Simulation summary

The band of the Si-O stretch of OH bonded to Si (mixed with the motion of the slab's own bonds; bend of OH bonded to Si; the higher in wavenumber of 2 such; 4 modes per cell) at the reacting site after the step O-H* + MoCl5 → O-MoCl4* + HCl on α-cristobalite SiO2(101) with a single-silanol density of 4.9 nm⁻² (1.6 nm² surface cell) was studied in rev-vdW-DF2 (remark: the product may have lower forms), where its mean length of the stretching bonds equals 1.632 Å.
Within rev-vdW-DF2, Ga substituting for one Ni atom at a depth of 1.4 Å in Al-terminated NiAl(100) (remark: this method missed its lab check on pure metals; run without spin, though it may be magnetic; metastable, as the impurity lies over 1 eV lower away from the site; reference state: run without spin, though it may be magnetic) is found to have a segregation energy (from the like site 4.3 Å deep, negative if this site is favored) of -0.19 eV.
Rh on the Ti site in tausonite (strontium titanium trioxide) was studied in DD-RSH-CAM, where its zero phonon line (electron capture at charge 0) equals 2.74 eV, its relaxation energy (electron capture at charge 0) equals 0.94 eV, its mean phonon energy (electron capture at charge 0) equals 90 meV, its lower bound on the Huang Rhys factor (electron capture at charge 0) equals 10.5, its classical barrier to nonradiative capture (electron capture at charge 0) equals 0.86 eV and its emission peak if radiative (electron capture at charge 0) equals 1.80 eV.
Within LAK on r2SCAN geometries, a Ga atom (bonded to 4 O; 2.60 Å from the defect) at an O vacancy holding two H (charge 0; as two H on metals; the missing O was bonded to 2 Ga and 1 Zn; nearest metals Zn at 1.7 Å, Ga at 1.9 Å, Ga at 2.1 Å, Ga at 3.1 Å and Zn at 3.3 Å) in amorphous indium gallium zinc oxide with an atomic ratio of In:Ga:Zn = 1:2:1 (remark: such values missed their lab check; a learned potential made the glass) is found to have a quadrupole coupling C_Q of ⁷¹Ga of -18.8 MHz.
A pair made of a N vacancy defect and Al on the Ga site in gallium mononitride (total magnetization (μB): 0 for q = +3, 1 for q = +2) was studied in HSE06 (remark: one charge is never the lowest (negative U); the pair isn't bound at some charges; such values missed their lab check), where its relaxation energy (charge +3, from the geometry of charge +2) equals 0.92 eV, its Huang Rhys factor (charge +3, from the geometry of charge +2) equals 39, its effective phonon energy (charge +3, along the +3/+2 configuration coordinate) equals 21 meV, its relaxation energy (charge +2, from the geometry of charge +3) equals 1.03 eV, its Huang Rhys factor (charge +2, from the geometry of charge +3) equals 40 and its effective phonon energy (charge +2, along the +3/+2 configuration coordinate) equals 23 meV.
The 14 O atoms (those within 4 Å of the defect) at an O vacancy holding one H (charge +1; as H on metal; the missing O was bonded to 1 In, 1 Ga and 1 Zn; nearest metals In at 1.7 Å, Zn at 2.1 Å, Ga at 2.4 Å, In at 3.2 Å and In at 3.4 Å) in amorphous indium gallium zinc oxide with an atomic ratio of In:Ga:Zn = 2:3:1 was studied in r²SCAN (remark: not checked against measurements; a learned potential made the glass; includes a lasting rearrangement of the glass; without the cell's charged background, about 0.2 eV higher per unit of positive charge), where its mean initial-state O 1s binding-energy shift (relative to the same atoms without the defect) equals -0.11 eV.
Sc on the Si site in β-trisilicon tetranitride (charge 0, spin 1/2, about Cs symmetry, nucleus: Si with 4 N at 1.66 to 1.77 Å, 3.61 Å from the atom with the most spin, mean of 2 alike) was studied in DD-PBE0 on HSE06 geometries, where its net spin on the atom (in its Voronoi cell) equals 0.000 electrons.
Randomly placed interstitial O atoms in Ni3Al (space group Pm-3m) (12.0 per 100 lattice sites, begun with parallel moments) was studied in PBEsol (remark: any ferromagnetism of this host is weak, and may not be real), where its mean size of an atom's magnetic moment equals 0.08 μB and its largest size of an atom's magnetic moment equals 0.55 μB.